Computed values

thermal ALD cycle NiCl2/purge/O2/purge/CH3OH/purge for Ni growth on Ni(111) (doses: 10 Pa for 2 s then 100 Pa for 10 s then 100 Pa for 10 s, with 5 s purges) was studied in a mean-field microkinetic model on RPBE//rev-vdW-DF2 (worse than guessing on published processes) (remark: this model missed its lab check; growth may be false or begin too cold, as the functionals may put it too far downhill; saturation is unsure, as dense layers rebuild the surface; no growth of Ni), where its net per-cycle Ni growth at 300 °C equals 0.00 atoms/nm² and its net per-cycle Ni growth at 400 °C equals 0.00 atoms/nm².
thermal atomic layer deposition of NiSi on the Ni/Si-terminated NiSi(010) surface (axes b < a < c) using Ni(allyl)Cp followed by SiH3CH3 (doses: 10 Pa for 2 s then 100 Pa for 10 s, with 5 s purges) was studied in a mean-field microkinetic model on r2SCAN+rVV10//rev-vdW-DF2 (worse than guessing on published processes) (remark: this model missed its lab check; growth from the precursor alone may be false; the precursor already loosens a ligand as it lands; the model has no sink for the precursor's carbon, so any that stays limits growth; saturation is unsure, as dense layers rebuild the surface; no growth of NiSi, with solid SiC favoured; that may be false, as this functional puts deposition too far uphill), where its net per-cycle Ni growth at 300 °C equals 0.12 atoms/nm² and its net per-cycle Si growth at 300 °C equals 0.24 atoms/nm².